r2SCAN run on Hf2Pb2C (R-3m) finished: near-Fermi-level density of states (DOS, window half-width ≈ 0.2 eV) = 0.646 states/eV per atom
SCAN run on CuSi (Immm) finished: near-Fermi-level density of states (DOS, window half-width ≈ 0.2 eV) = 0.242 states/eV per atom, Fermi velocity averaged over the Fermi surface = 8.680 10⁵ m/s
vdW-DF-cx run on La3RuPb (Pm-3m) finished: near-Fermi-level density of states (DOS, window half-width ≈ 0.2 eV) = 0.607 states/eV per atom
rSCAN run on Mg3In2Ge3 (Immm) finished: near-Fermi-level density of states (DOS, window half-width ≈ 0.2 eV) = 0.375 states/eV per atom